Computed values

Q: What does rev-vdW-DF2 give for the reaction IrCp(CO)2* + O* → IrCp(CO)* + CO2* on Ir(211) (remark: this method missed its lab check; a pose with a barely broken bond is lower; a lower path, on which other bonds change too, may exist; only an estimate, as no saddle converged)?
A: The activation barrier with respect to the separately adsorbed reactants is 1.95 eV.

Q: What does ωB97M-V//ωB97X-D3(BJ) give for B(CF3)⁻(g) → B(g) + CF3⁻(g) (remark: not checked against measurements)?
A: The 0 K dissociation energy is 2.63 eV.

Q: What does harmonic transition-state theory on RPBE//rev-vdW-DF2 give for surface decomposition of CH3NH2* to CH3NH* + H* on the Si termination of Mo3Si(110)?
A: The log10(k1/s⁻¹), forward step, T = 200 °C is 0.7, the log10(k1/s⁻¹), forward step, T = 300 °C is 2.9, the log10(k1/s⁻¹), forward step, T = 400 °C is 4.5, the log10 kb (s⁻¹ per site, unit coverages) at 300 °C is 4.6 and the log10 of the reactive sticking probability at 300 °C is -9.4.

Q: What does r2SCAN on r2SCAN+rVV10 geometries give for a C atom (bonded to 3 H and Al; one of 2 alike) of intact adsorbed AlMe2(OiPr) on bare Si(100) p(2×2) surface with tilted dimers (adsorbed at an areal density of 0.85/nm²) (remark: at best metastable, as a reacted form is lower)?
A: The ground-state q_Bader(C) is -0.71 e, the net Bader charge of the core-ionized carbon atom, core-hole charge included is -1.36 e and the number of electrons gained by the adsorbate on core-hole formation from Bader analysis, which overestimates the charge transfer is 0.18.